Simulation summary

ωB97M-V//r2SCAN+rVV10 run on hydroxylated α-cristobalite SiO2(101) with 4.9 single silanols per nm², reaction O-Ga(NMe2)2* + H → O-Ga(NMe2)* + HNMe2 (ligand's removal by a hydrogen atom; following O-H* + Ga(NMe2)3 → O-Ga(NMe2)2* + HNMe2; the grafted Ga is bonded to one O and one OH of the surface), 1.63 nm² cell (remark: not checked against measurements; the saddle may be that of another motion) finished: activation barrier (from the adsorbed state) = 0.16 eV, transition-state energy (relative to the separated reactants) = 0.18 eV, reverse barrier (from the adsorbed products) = 1.89 eV, overall barrier (largest rise from any state to a later one, desorption included) = 0.94 eV
rev-vdW-DF2//r2SCAN+rVV10 run on F-Ge(110) surface with each top Ge atom singly terminated, etch step (*Ge)(*GeF)GeF2 + HF(g) → (*GeF)GeF3 + *GeH (HF breaking the Ge-Ge back bond; once the site has reacted with 1 F2), 1.36 nm² cell (remark: r2SCAN+rVV10 missed its lab check on barriers) finished: activation barrier (from the adsorbed state) = 1.09 eV, transition-state energy (relative to the separated reactants) = 0.71 eV, reverse barrier = 1.04 eV
rev-vdW-DF2//r2SCAN+rVV10 run on F-Si(110) surface with each top Si atom singly terminated, etch step (*Si)(*SiF)2SiF + H2O(g) → (*Si)(*SiF)2Si(OH) + HF(g) (H2O replacing F), 1.25 nm² cell (remark: r2SCAN+rVV10 missed its lab check on barriers) finished: activation barrier (from the adsorbed state) = 1.03 eV, transition-state energy (relative to the separated reactants) = 0.67 eV, reverse barrier (from the adsorbed products) = 0.30 eV